First-principles data

formula; case; functional; remark; ETS relative to the gas-phase reactant [eV]
CH3OH* → CH3O* + H* step on the (0001) facet of Ru precovered with 1.3 hfac per nm²; 1.59 nm² cell, hfac: hexafluoroacetylacetonate; rev-vdW-DF2; "this method missed its lab check on clean surfaces' barriers; the barrier may be too high, as the path starts above the reactants' lowest state; any barrier to entering the layer is left out"; -0.03